ZrSc$_{2}$Al$_{9}$ in P$\bar{3}$m1, #164 by HSEsol (remark: doubtful: it includes the strain energy of another functional's geometry) -> ScAl$_{3}$–ZrAl$_{3}$ mixing energy (Pm$\bar{3}$m endmembers as reference) -1.95 meV atom⁻¹